First-principles data

rev-vdW-DF2 gives the reaction Ti(N(CH3)2)2Cl2* + AlI2* → Ti(N(CH3)2)2Cl* + AlClI2* on Al-terminated γ-TiAl(110) a Ti-Cl separation at the saddle point for the dissociating bond of 3.41 Å, a Cl-Al bond length in the transition state (forming bond) of 3.81 Å, a magnitude of the TS imaginary frequency with the slab atoms held fixed of 78 cm-1, a Bader charge on the adsorbate in the transition state (net) of -2.66 e and a zero-point energy contribution to the forward activation barrier of -0.03 eV.

rev-vdW-DF2 predicts that the elementary step Ti(CH3)Cl3* → Ti(CH3)Cl2* + Cl* over the silicon-terminated (021) facet of C49-phase TiSi2 (axis convention a < c < b) (remark: DFT didn't follow the whole path) has a Ti-Cl separation at the saddle point for the dissociating bond of 2.25 Å, a magnitude of the TS imaginary frequency with the slab atoms held fixed of 18 cm-1, a Bader charge on the adsorbate in the transition state (net) of -0.19 e and a zero-point energy contribution to the forward activation barrier of -0.01 eV.